{"formula": "HfAl2Ge", "sg": "No. 139", "xc": "r2SCAN", "Hf-site V_zz [×10²¹ V/m²]": -12.2, "EFG asymmetry (Hf)": 0.00, "Hf quadrupolar coupling constant C_Q (absolute value) [MHz]": 991, "highest ν_NQR(Hf) [MHz]": 212, "Al-site V_zz [×10²¹ V/m²]": 0.42, "EFG asymmetry (Al)": 0.00}
{"formula": "Mg5Pt4Zn4", "sg": "No. 87", "xc": "r2SCAN", "mean atomic volume [Å³/atom]": 16.8}
{"formula": "TiNbTe4", "sg": "C2/m", "xc": "r2SCAN+rVV10", "Ti-site V_zz [×10²¹ V/m²]": -3.54, "EFG asymmetry (Ti)": 0.16, "Ti quadrupolar coupling constant C_Q (absolute value) [MHz]": 21.2, "highest ν_NQR(Ti) [MHz]": 4.52, "Nb-site V_zz [×10²¹ V/m²]": -7.09, "EFG asymmetry (Nb)": 0.15}
{"formula": "CaTa2O6", "sg": "Pnma", "xc": "r2SCAN", "bandgap pressure coefficient α_P [meV/GPa]": 28.2, "calculated volume deformation potential of the band gap a_V [eV]": -3.95, "calculated dE_g^dir/d ln V [eV]": -3.86, "bulk modulus −V(∂P/∂V) [GPa]": 140}
{"formula": "Na6TiBr8", "sg": "No. 166", "xc": "r2SCAN+U+rVV10", "ΔH_f [eV per atom]": -1.73}
{"formula": "K3Pr3ZrS8", "sg": "No. 166", "xc": "r2SCAN+rVV10", "average electron effective mass [m0]": 0.67}
{"formula": "Lu2WO6", "sg": "C2/c", "xc": "r2SCAN + spin-orbit coupling", "magnitude of the valence-band spin splitting [meV]": 0.00, "linear-in-k valence-band spin-splitting parameter [eV Å]": 0.00, "SOC-induced conduction-band spin splitting [meV]": 0.00, "conduction-band spin-splitting coefficient α [eV Å]": 0.00}
{"formula": "Li2TaVS4", "sg": "No. 187", "xc": "r2SCAN", "magnitude of the V spin magnetic moment with spin-orbit coupling [Bohr magnetons]": 1.28}